crystal & space group & case & method & remark & result \\
\hline
Cl10 Gd6 Ir1 & P-1 & 193Ir Mössbauer spectrum & r2SCAN+rVV10 & - & Ir Mössbauer shift δ (w.r.t. Ir metal) 3.75 mm/s \\
Cs1 H4 I2 N1 & I4_1/amd & - & r2SCAN+rVV10 & - & 5p orbital population per I atom (occupied states) 5.8; normalized first moment of the occupied I 5p projected density of states about the VBM -0.40 eV \\
Gd1 O3 V1 & Pc & - & r2SCAN+U & - & average Bader charge of Gd 2.14 e; average Bader charge of V 1.93 e; average Bader charge of O -1.36 e \\
Cu3 Ga8 Y3 & C2/m & - & r2SCAN & - & mean atomic volume 17.5 Å^3/atom \\
Gd1 Li1 Pd1 Sn1 & F-43m & - & r2SCAN & - & stiffness matrix element C11 132 GPa; stiffness matrix element C12 64.1 GPa; stiffness matrix element C44 60.1 GPa \\
Fr2AsCl5 & I4mm & - & r2SCAN+rVV10 & - & 4s orbital population per As atom (occupied states) 1.9; normalized first moment of the occupied As 4s projected density of states about the VBM -9.23 eV; 4p orbital population per As atom (occupied states) 2.3; 3p orbital population per Cl atom (occupied states) 5.5; normalized first moment of the occupied Cl 3p projected density of states about the VBM -1.81 eV \\
O8 Pb1 Rb2 Zr3 & R3m & - & r2SCAN & - & mean atomic volume 17.9 Å^3/atom \\
PtCu5Al2 & Pbam & - & r2SCAN & - & distance between nearest copper atoms 2.53 angstrom; first-neighbor distance r(Pt–Al) 2.57 angstrom \\
Cu2 O4 Y1 & I4_1/a & - & r2SCAN & With all its spins parallel, the crystal lies 28 meV per spin above this order in r2SCAN, which is far more than in the model. So its spins don't follow the model, and none of these values can be relied on & bandwidth of spin-wave excitations 32 meV \\
La3 Ni2 Ru1 & P4/mmm & - & r2SCAN & - & mean atomic volume 22.1 Å^3/atom \\
Au3 Ba1 Ga1 & I4mm & - & r2SCAN & - & DOS at EF with SOC 0.44 per eV per atom \\
Mg1 N1 Sc2 & Cmcm & - & r2SCAN & - & real part of the dielectric constant at a wavelength of 633 nm -2.4; dielectric loss factor ε″ at 633 nm wavelength 14 \\
Fe1 Li2 O7 P2 & P2_1 & - & r2SCAN+U & - & hole effective mass at 4° from the a axis 46 m₀ \\
Ag1 Cl2 F6 Os1 & Cmmm & - & r2SCAN+rVV10 & - & 4d orbital population per Ag atom (occupied states) 9.9; normalized first moment of the occupied Ag 4d projected density of states about the VBM -0.96 eV; 5d orbital population per Os atom (occupied states) 5.0; normalized first moment of the occupied Os 5d projected density of states about the VBM -4.71 eV; 3p orbital population per Cl atom (occupied states) 4.8; normalized first moment of the occupied Cl 3p projected density of states about the VBM -2.65 eV \\
Br1 Sb2 Te1 & R-3m & - & r2SCAN+rVV10 & - & in-plane electron effective mass m*ab 0.16 m₀; electron mass parallel to the c-axis 0.15 m₀ \\
Cl4 Sn1 Sr1 & I-4m2 & - & r2SCAN+rVV10 shifted to the HSE06 gap & - & calculated excess of the optical onset over the energy gap 0.00 eV; threshold energy for direct absorption of 10 per micrometer 2.80 eV; absorption coefficient at 589 nm from direct transitions 0.00 per μm; ideal PCE at 0.5 μm absorber thickness (direct transitions only) 8.4 % \\